DFT results

Q: What does DFT (LDA) give for 1L-SnS (SnS-type) (at +2% strain along the zigzag axis with the other axis held, relaxed from a polar start) (remark: not checked against measurements; the polar form has no barrier to reversal; another form is lower than the polar one)?
A: The armchair lattice parameter a_ac is 4.028 Å, the lattice constant along the zigzag direction is 4.081 Å, the thickness from atomic positions (z_max − z_min) is 2.81 Å, the in-plane polar displacement of the cations along the armchair (AC) direction is 0.128 Å, the in-plane polarization P_2D is 120 pC/m and the mean effective charge of a metal cation over its polar off-centre shift is 4.8 e.